First-principles data

Au₂O₄Zn (Fd3̄m)
functional: SevenNet-l3i5 (machine-learned potential)
E_f: -0.1 eV per atom

beryllium oxide (BeO) (P4₂/mnm), -1% (001) biaxial strain
functional: GW (G0W0@PBEsol)
computed band-gap energy: 10.1 eV
expt.: unstrained BeO (P63mc): band gap 10.6 eV

SnYZn (P6₃/mmc), +0.5% (0001) biaxial strain
functional: PBEsol
computed band-gap energy: 0.0 eV

Zn2CdHg2Se2Te3 (P1), P1 order with 59% unlike pairs
functional: PET-OMAD-S (machine-learned potential)
shear modulus (VRH average): 16.78 GPa
polycrystalline Young's modulus (Hill): 44.98 GPa
highest zone-center phonon frequency of the computed cell: 203.5 cm-1
relative energy vs. the Cm ordering with 54% heteroatomic pairs: 0.338 meV per atom
Poisson's ratio from the Hill-averaged bulk and shear moduli: 0.341
aggregate compressional wave velocity V_P: 3.216 km s⁻¹